{"compound": "cubic TiS2", "space_group": "Fd-3m", "system": "-2.25% biaxial strain in the (110) plane", "method": "r2SCAN", "remark": "doubtful: differences from other cells or methods may come from unequal k-meshes, smearings or other settings", "lowest optical phonon at the zone centre (negative if imaginary) [cm⁻¹]": -52.50}
{"compound": "Ge2TiF8", "space_group": "No. 12", "method": "rVV10", "lowest optical phonon at the zone centre (negative if imaginary) [cm⁻¹]": 43.88}
{"compound": "MgCuNiAl", "space_group": "No. 216", "method": "PBEsol", "lowest optical phonon at the zone centre (negative if imaginary) [cm⁻¹]": 134.9, "electron-phonon coupling constant λ": 0.245, "electrons' mean free path at 300 K [nm]": 17.69}
{"compound": "ordered InP0.8Sb0.2", "space_group": "No. 44", "method": "PET-MAD-S 1.6 (machine-learned potential)", "lowest optical phonon at the zone centre (negative if imaginary) [cm⁻¹]": 44.52, "mean lattice thermal conductivity at 300 K [W/(m K)]": 15.89, "mean lattice thermal conductivity at 300 K with a single isotope of each element [W/(m K)]": 15.97}
{"compound": "MgZn5Se2Te4", "space_group": "P3m1", "method": "PET-OMAD-S (machine-learned potential)", "lowest optical phonon at the zone centre (negative if imaginary) [cm⁻¹]": 22.61, "mean lattice thermal conductivity at 300 K [W/(m K)]": 8.017, "lattice thermal conductivity across the c axis at 300 K [W/(m K)]": 8.917, "lattice thermal conductivity along the c axis at 300 K [W/(m K)]": 6.217, "mean lattice thermal conductivity at 300 K with a single isotope of each element [W/(m K)]": 8.276}
{"compound": "ordered Ga0.25Al0.75As0.75Sb0.25", "space_group": "No. 8", "system": "-1.5% (100) biaxial strain", "method": "SevenNet-l3i5 (machine-learned potential)", "lowest optical phonon at the zone centre (negative if imaginary) [cm⁻¹]": 58.80}
{"compound": "Y4CSeS2", "space_group": "No. 10", "method": "PET-MAD-S 1.6 (machine-learned potential)", "lowest optical phonon at the zone centre (negative if imaginary) [cm⁻¹]": 109.5}
{"compound": "RbCN", "space_group": "No. 59", "method": "MACE-MPA-0 (machine-learned potential)", "lowest optical phonon at the zone centre (negative if imaginary) [cm⁻¹]": 40.43}